Calculated properties

With DFT-r2SCAN, we obtain for Ta2Cu3Ge (space group P63/mmc) an intensity reflection coefficient at 450 nm of 47 %, an intensity reflection coefficient at 550 nm of 50 %, an intensity reflection coefficient at 633 nm of 56 % and an intensity reflection coefficient at 650 nm of 57 %.

With DFT-r2SCAN, we obtain for Cu4PtLa (space group F-43m) an intensity reflection coefficient at 450 nm of 54 %, an intensity reflection coefficient at 550 nm of 42 %, an intensity reflection coefficient at 633 nm of 50 % and an intensity reflection coefficient at 650 nm of 50 %.

With DFT-r2SCAN, we obtain for Al6AuLa2Ge4 (space group R-3m) an intensity reflection coefficient at 450 nm of 48 %, an intensity reflection coefficient at 550 nm of 46 %, an intensity reflection coefficient at 633 nm of 47 % and an intensity reflection coefficient at 650 nm of 48 %.

Calculations on CoHfB4 (space group Pbam) with DFT-r2SCAN yield an intensity reflection coefficient at 450 nm of 39 %, an intensity reflection coefficient at 550 nm of 43 %, an intensity reflection coefficient at 633 nm of 48 % and an intensity reflection coefficient at 650 nm of 50 %.

With DFT-r2SCAN, we obtain for IrHf2N2 (space group I4/mmm) an intensity reflection coefficient at 450 nm of 30 %, an intensity reflection coefficient at 550 nm of 30 %, an intensity reflection coefficient at 633 nm of 36 % and an intensity reflection coefficient at 650 nm of 37 %.

Calculations on Au3InGa2 (space group P21/m) with DFT-r2SCAN yield an intensity reflection coefficient at 450 nm of 71 %, an intensity reflection coefficient at 550 nm of 71 %, an intensity reflection coefficient at 633 nm of 73 % and an intensity reflection coefficient at 650 nm of 73 %.

With DFT-r2SCAN, we obtain for In6CuSr (space group P4/mmm) an intensity reflection coefficient at 450 nm of 70 %, an intensity reflection coefficient at 550 nm of 64 %, an intensity reflection coefficient at 633 nm of 66 % and an intensity reflection coefficient at 650 nm of 67 %.

With DFT-r2SCAN, we obtain for Ni4Nb5As4 (space group I4/m) an intensity reflection coefficient at 450 nm of 50 %, an intensity reflection coefficient at 550 nm of 52 %, an intensity reflection coefficient at 633 nm of 52 % and an intensity reflection coefficient at 650 nm of 53 %.

Calculations on Bi4PtPdBa2 (space group Amm2) with r2SCAN+rVV10 yield an intensity reflection coefficient at 450 nm of 41 %, an intensity reflection coefficient at 550 nm of 44 %, an intensity reflection coefficient at 633 nm of 50 % and an intensity reflection coefficient at 650 nm of 50 %.

Calculations on AgPtPd2Mg4 (space group R-3m) with DFT-r2SCAN yield an intensity reflection coefficient at 450 nm of 59 %, an intensity reflection coefficient at 550 nm of 63 %, an intensity reflection coefficient at 633 nm of 75 % and an intensity reflection coefficient at 650 nm of 78 %.

Calculations on SnIn2AgBa (space group Imm2) with DFT-r2SCAN yield an intensity reflection coefficient at 450 nm of 56 %, an intensity reflection coefficient at 550 nm of 57 %, an intensity reflection coefficient at 633 nm of 56 % and an intensity reflection coefficient at 650 nm of 55 %.

With DFT-r2SCAN, we obtain for IrRuMg4La2 (space group Amm2) an intensity reflection coefficient at 450 nm of 53 %, an intensity reflection coefficient at 550 nm of 51 %, an intensity reflection coefficient at 633 nm of 54 % and an intensity reflection coefficient at 650 nm of 54 %.

With DFT-r2SCAN, we obtain for Sn3IrGe (space group C2/m) an intensity reflection coefficient at 450 nm of 60 %, an intensity reflection coefficient at 550 nm of 59 %, an intensity reflection coefficient at 633 nm of 60 % and an intensity reflection coefficient at 650 nm of 60 %.

Calculations on MoW5Ta2 (space group Pbam) with DFT-r2SCAN yield an intensity reflection coefficient at 450 nm of 53 %, an intensity reflection coefficient at 550 nm of 53 %, an intensity reflection coefficient at 633 nm of 58 % and an intensity reflection coefficient at 650 nm of 59 %.

Calculations on NiCoSc2 (space group P4/mmm) with DFT-r2SCAN yield an intensity reflection coefficient at 450 nm of 44 %, an intensity reflection coefficient at 550 nm of 42 %, an intensity reflection coefficient at 633 nm of 42 % and an intensity reflection coefficient at 650 nm of 43 %.

With DFT-r2SCAN, we obtain for InZrHf4 (space group C2/m) an intensity reflection coefficient at 450 nm of 50 %, an intensity reflection coefficient at 550 nm of 55 %, an intensity reflection coefficient at 633 nm of 57 % and an intensity reflection coefficient at 650 nm of 57 %.